DFT results

When the ligand exchange [Zr(OH)4(H2O)2] + Br⁻ + H⁺ ⇌ [ZrBr(OH)3(H2O)2] + H2O in water is calculated with r2SCAN-D4/SMD//B3LYP-D4 with no outer waters and a literature proton hydration energy (remark: not checked against measurements, and ωB97M-V/SMD's mean absolute error on binding constants is 8.1 log units), the log10 of the equilibrium constant at 25 °C is 7.7.

We ran r2SCAN meta-GGA on Ga on Si's site in zinc-blende SiGe (F-43m) (an ordered alloy, in its lowest form at each charge) (remark: not checked against measurements) and found that its relaxation volume (charge -1, Fermi level at the valence band top) is 3.0 Å³, its relaxation volume (charge -1, Fermi level at the conduction band bottom) is 5.8 Å³, its slope of the formation energy with tensile biaxial strain in the (001) plane (charge -1, Fermi level at the valence band top) is -20 meV/% and its slope of the formation energy with tensile strain under uniaxial stress along [110] (charge -1, Fermi level at the valence band top) is -10 meV/%.

When interstitial H (charge 0; with a neutral H atom or a hole on O) in amorphous gallium zinc oxide with an atomic Ga:Zn ratio of 1:5 is calculated with LAK on r2SCAN geometries (remark: not checked against measurements; a learned potential made the glass; such forms are almost never the stable ones; some sites aren't minima in HSE06; some sites ionize in HSE06), the standard deviation of the whole ESR pattern from In, Ga and H hyperfine splittings (mean over 9 sites) is 8.7 mT, the standard deviation of the whole ESR pattern from In, Ga and H hyperfine splittings (lowest of 9 sites) is 4.9 mT, the standard deviation of the whole ESR pattern from In, Ga and H hyperfine splittings (highest of 9 sites) is 11.6 mT and the scatter (1σ) of the standard deviation of the whole ESR pattern from In, Ga and H hyperfine splittings (over 9 sites) is 2.5 mT.

We ran PBE0-D3(BJ)/SMD//B3LYP-D4 with no outer waters and a literature proton hydration energy on the acid dissociation [CaCl(H2O)6]⁺ ⇌ [CaCl(OH)(H2O)5] + H⁺ in water (remark: the same calculation in ωB97M-V/SMD missed its lab check; the method's mean absolute error on like measurements is 4.1 log units) and found that its pKa at 25 °C is 15.8.

When the gas-phase dissociative electron attachment e⁻ + SnMe2(OMe) → SnMe(OMe) + CH3⁻ is calculated with r2SCAN-D4//ωB97X-D3(BJ) (remark: not checked against measurements), the thermochemical threshold energy at 0 K is 1.32 eV.

We ran r2SCAN meta-GGA on a Zn atom (bonded to 3 O and 1 H; to 4 O without the defect; 1.71 Å from the defect) at an O vacancy holding one H (charge +1; as H on metal; the missing O was bonded to 1 In, 1 Ga and 2 Zn; nearest metals Ga at 1.9 Å, Zn at 2.1 Å, Zn at 2.5 Å, In at 2.6 Å and Ga at 3.5 Å) in a-InGaZnO4 cooled at a rate of 3 × 10¹² K/s (remark: such values missed their lab check; a learned potential made the glass) and found that its quadrupole coupling C_Q of ⁶⁷Zn is 13.4 MHz and its field-gradient asymmetry η is 0.64.

When the reaction O-H* + MoO2Cl2 → O-MoO2Cl* + HCl at a full inhibitor layer of hexamethyldisilazane (bound by SiMe3(NHSiMe3) + H* → SiC3H9* + SiC3H11N; 2.7 per nm²) on amorphous Al2O3 with 7.2 OH per nm² (1.11 nm² cell) is calculated with HSE06-D3(BJ)//r2SCAN+rVV10 (remark: not checked against measurements; one patch of a glass that a learned potential made; the slab has a lower form), the reaction energy (from the separated reactants to the separated products) is 0.14 eV.

We ran GGA-PBEsol on interfacial B at coincident Ru(0001)/low-quartz SiO2(0001) (O-terminated) (A = 0.82 nm² per solute, coincidence lattice of 13:4 surface meshes, azimuthal rotation 13.9°, SiO2 strained by -0.9% and -0.9%) (remark: not checked against measurements; an idealized interface, with no sites tried inside the SiO2) and found that its segregation energy from an interstitial site in bulk Ru (negative if bound) (most stable site) is -2.77 eV.